Computed values

Ni2AlSi3 (Pn-3m), interstitial H by r²SCAN -> volume that one added H atom takes up 2.8 Å³, change of the cell's net moment with one H atom added 0.00 μB
chalcopyrite magnesium silicon diphosphide, H in an interstitial position by r²SCAN -> volume that one added H atom takes up 0.4 Å³
cubic dimagnesium silicide, H in an interstitial position by r²SCAN -> volume that one added H atom takes up 1.5 Å³, change of the cell's net moment with one H atom added 0.00 μB